DFT results

When TiP2S8 in P-4n2, no. 118 is calculated with r2SCAN+rVV10, the splitting of the top two valence bands is 0.00 eV.

We ran r2SCAN on Ag2W2O7 in C2/m and found that its splitting of the top two valence bands is 0.13 eV.

When BaY2Te4 in Cmcm, no. 63 is calculated with r2SCAN+rVV10, the splitting of the top two valence bands is 0.00 eV.

When PbAsO2F in Cmcm, no. 63 is calculated with r2SCAN, the splitting of the top two valence bands is 1.32 eV.